Simulation summary

With vdW-DF, we obtain for TaMoN in P4/nmm a density of states within about 0.4 eV of the Fermi level of 0.291 states/eV per atom.
Calculations on a (100)-oriented surface of monoclinic Pt4Cu3Al in C2/m (3.9 Å slab) with HSE06 yield a calculated band gap of 0.00 eV.
Calculations on monoclinic BaIr2Ga5 in C2/m with HSE06 yield a density of states within about 0.4 eV of the Fermi level of 0.358 states/eV per atom.
With r2SCAN+D3(BJ), we obtain for a sheet of Ca2HgBr6 in C2/m (1 layer) a cleavage energy of 0.18 J/m2.
With PET-OMat-S (machine-learned potential), we obtain for a (100)-oriented surface of tetragonal TaW4 in I4/m (14.2 Å slab) a surface energy of 3.45 J/m2.
Calculations on tetragonal TaPd9InGa in I4/mmm with BEEF-vdW (remark: doubtful: it includes the strain energy of another functional's geometry) yield a formation energy of -0.44 eV/atom.
With SCAN+rVV10, we obtain for the (001) surface of PoSe3 in Im-3m (17.6 Å film) (remark: doubtful: it includes the strain energy of another functional's geometry) a surface energy of 0.44 J/m2.
With r2SCAN, we obtain for a (110)-oriented surface of monoclinic Hf4NiGe4 in C2/m (13.8 Å slab) a work function of 4.54 eV.
Calculations on Mn(Pt) in fluorite-type PtIn2 (substituted fraction x = 1/8) with r2SCAN yield a substitution energy of 2.20 eV.
Calculations on the (11-20) surface of Cs3Cl2Br in P-3m1 (12.4 Å film) with LDA yield an electron affinity of 1.83 eV.
With r2SCAN, we obtain for Sc(Zr) (site 2 of 2) in monoclinic Hf4Zr3N8 in C2/m (substituted fraction x = 1/6) a lattice constant a of 9.041 Å, a lattice constant b of 9.049 Å, a lattice constant c of 6.389 Å, a mean distance from the doped site to its 6 nearest neighbours of 2.256 Å and a change in volume per atom of -0.397 %.
Calculations on monoclinic K2Al2SeSTe2 in C2 with PBEsol+D3(BJ) (remark: doubtful: it relaxed to a cell whose proportions differ from the given one's by over 8%) yield a formation energy of -0.98 eV/atom.